{"formula": "TiPd₄Zn₃", "sg": "P2₁", "case": "(122̄) surface", "xc": "r²SCAN", "surface energy [J/m2]": 1.43}
{"formula": "Ti₄SnC₃", "sg": "P6₃/mmc", "case": "(0001) surface", "xc": "r²SCAN", "surface energy [J/m2]": 1.98}
{"formula": "SiTeS", "sg": "I2₁2₁2₁", "case": "(112) surface", "xc": "r²SCAN+rVV10", "surface energy [J/m2]": 0.61}
{"formula": "SrBe₃O₄", "sg": "P6₃22", "case": "(0001) surface", "xc": "r²SCAN", "surface energy [J/m2]": 0.96}
{"formula": "SnV₂I₆", "sg": "P3̄m1", "case": "(0001) surface", "xc": "r²SCAN+rVV10", "surface energy [J/m2]": 0.11}
{"formula": "Sr₄MnTi₃O₁₂", "sg": "Im3̄m", "case": "(100) surface", "xc": "r²SCAN+U", "remark": "may be polar", "surface energy [J/m2]": 1.29}
{"formula": "Ti2NbAl", "sg": "I4/mmm", "case": "(001) surface", "xc": "r²SCAN", "surface energy [J/m2]": 2.00}
{"formula": "Zr₆CuAu₂", "sg": "Fmmm", "case": "(011) surface", "xc": "r²SCAN", "surface energy [J/m2]": 1.81}